r2SCAN+rVV10 gives the band of the bend of CH bonded to two C and Hf (mixed with the C-C stretch of CH bonded to two C and Hf; the 3rd highest in wavenumber of 5 such; 2 modes per cell) at the reacting site before the step O-H* + O-Hf(C5H5)(NMe2)2* → (O)2Hf(C5H5)(NMe2)* + HNMe2 (earlier: HfCp(NMe2)3 binds at O-H and loses NMe2 as HNMe2) on OH-terminated amorphous SiO2 (4.1 OH nm⁻²) (1.5 nm² cell) (remark: one small patch, and a learned potential made the glass) a share of the named motion in the band of 58 %.
DD-PBE0 on HSE06 geometries predicts that O_i-O_i in baddeleyite-type HfO2 (charge +1, spin 1/2, about C1 symmetry, nucleus: Hf with 8 O at 2.08 to 2.26 Å, 2.21 Å from the atom with the most spin) (remark: the isotropic part lacks core polarization) has an isotropic ¹⁷⁷Hf hyperfine coupling a of -13.9 MHz and an axial ¹⁷⁷Hf hyperfine coupling b (A∥ = a + 2b) of -0.48 MHz.
LAK on r2SCAN geometries predicts that a Zn atom (bonded to 4 O; to 5 O without the defect; 1.85 Å from the defect) at an O vacancy (charge 0; the missing O was bonded to 2 In, 1 Ga and 1 Zn; nearest metals Zn at 1.8 Å, Ga at 1.9 Å, In at 2.6 Å, In at 2.6 Å and Ga at 3.3 Å) in amorphous InGaZnO4 with a low mass density of 4.75 g cm⁻³ (remark: such values missed their lab check; a learned potential made the glass) has a quadrupole coupling C_Q of ⁶⁷Zn of 16.4 MHz.
harmonic transition-state theory on rev-vdW-DF2 predicts that *MoF2 → *MoF + *F on Mo(110) predosed with nitrogen to 8.0 atoms nm⁻² (1.12 nm² cell) (remark: this method missed its lab check on clean surfaces' barriers; the surface itself rearranges; only an estimate, as no saddle converged) has a log10 of the forward rate constant in s⁻¹ (200 °C) of 10.0, a log10 of the forward rate constant in s⁻¹ (300 °C) of 10.5, a log10 of the forward rate constant in s⁻¹ (400 °C) of 10.8 and a log10 of the backward rate constant in s⁻¹ (300 °C, per site at unit coverages) of 11.5.
rev-vdW-DF2 predicts that the band of the bend of SiH bonded to Ge and two Si (the lower in wavenumber of 2 such; one mode per cell) at the reacting site before the step H* + Cl* → HCl(g) (at the two atoms of one dimer (Si-H and Ge-Cl)) on otherwise clean Si(001)-2×1 (2.4 nm² cell) (remark: not checked against measurements) has an infrared intensity (per cell, field normal to the surface) of 0.2 km/mol.
HSE06+rVV10 on r2SCAN+rVV10 geometries predicts that K adatom on a free-standing InSe monolayer containing a single top-layer Se vacancy (remark: the same calculation in r2SCAN+rVV10 missed its lab check) has a binding energy (at its deepest site, against the free atom, positive if bound) of 2.38 eV, an energy relative to the free atom (at the transition state for passing through) of 0.86 eV, an energy relative to an adatom on the pristine sheet (at its deepest site) of -0.80 eV and an energy relative to an adatom on the pristine sheet (at the transition state for passing through) of 2.44 eV.
transition-state theory on optB88-vdW//r2SCAN+rVV10 predicts that the reaction [C4H11O3P]* + Ru(PhEt)(Et-chd) → [C4H11O3P]Ru(PhEt)* + Et-chd (Ru(PhEt)(Et-chd) = (1-ethyl-1,4-cyclohexadiene)(ethylbenzene)ruthenium) at a full inhibitor layer of butylphosphonic acid (bound by BuPO3H2 → PC4H10O3* + ½ H2; 5.7 per nm²) on clean Ru(0001) (1.57 nm² cell, gas at 10 Pa) (remark: not checked against measurements; crowded by its periodic images; from a constrained structure, not a true saddle; its electronic state is in doubt; the reference layer relaxed to a lower form; with estimated vibrations) has a Arrhenius activation energy of the reaction from the adsorbed state (250 °C) of 6.89 eV and a log10 of the rate constant of the reaction from the adsorbed state in s⁻¹ (250 °C) of -51.4.
ωB97X-D3(BJ) predicts that gaseous AsOF2 (name: difluorooxoarsenic) has a zero-point energy of 0.181 eV.